Computed values

At the r²SCAN+rVV10 level, monoclinic Sb2AsSe2 (No. 12) shows a density of 5.95 g/cm³, an energy above competing phases of -4 meV/atom and a cohesive energy of 3.01 eV/atom.
At the r²SCAN+rVV10 level, orthorhombic Rb3InSb2 (No. 72) shows a density of 4.01 g/cm³, an energy above competing phases of -3 meV/atom and a cohesive energy of 2.35 eV/atom.